First-principles data

Crystal & Symmetry & Case & Method & a-axis κ_ph within one 100 nm crystallite [W/m-K] & Lattice thermal conductivity κ_L of an individual 100 nm crystallite along the b axis [W/m-K] & Lattice thermal conductivity κ_L of an individual 100 nm crystallite along the c axis [W/m-K] \\
\hline
SrMnSbO6 & P312 & at 300 K & r2SCAN+U & 2.6 & 2.6 & 1.9 \\
Ba4NiSbO8 & No. 65 & at 600 K & r2SCAN+U & 2.2 & 1.5 & 2.2 \\
KCeSiS4 & P21 & at 600 K & r2SCAN+rVV10 & 0.53 & 0.60 & 0.37 \\
BaAl2Sb2O7 & No. 155 & at 600 K & r²SCAN & 1.4 & 1.4 & 1.0 \\